rhombohedral PbSnTe2 (R-3m), neutral Sn-on-Te antisite defect, supercell size: 28 atoms by LDA => highest spin moment of any atom 0.000 μB
monoclinic MgCuO2 (P21/m), Ga-for-Cu substitution (site 2 of 2), sublattice concentration 1/8 by MS2 (remark: doubtful: it includes the strain energy of another functional's geometry) => substitution energy -2.67 eV
Ti2WMoS8 (Pmm2) by PET-MAD-S 1.6 (machine-learned potential) (remark: doubtful: it includes the strain energy of another functional's geometry) => E_f -1.11 eV per atom
cubic Cs2TaCl6 (Fm-3m), Nb-for-Ta substitution, sublattice concentration 1/4 by r2SCAN => lattice constant a 10.36 Å, average distance from the impurity site to the 6 nearest atoms 2.443 Å, volumetric strain based on volume per atom 0.102 %
TaNbC2 (P-6m2), (11-20) surface, 3.7 Å film by PBEsol => surface energy per unit area 2.36 J/m²
TiFe, (110) film, thickness ≈ 12 Å, Ru substituted for the outermost Fe by r2SCAN => electron work function 4.82 eV
rhombohedral Ti4NbC2N3 (R3m) by PBEsol => E_f -1.45 eV per atom
monoclinic Sn2GeSe6 (C2/m), sheet, number of layers: 2 by r²SCAN+D3(BJ) => conduction band minimum below the vacuum level 5.52 eV